Within r2SCAN, NbPdB (space group Cmcm, orthorhombic) is found to have a bulk modulus of 241 GPa.
Within r2SCAN, MoMnSi (space group P-62m) is found to have a bulk modulus of 185 GPa.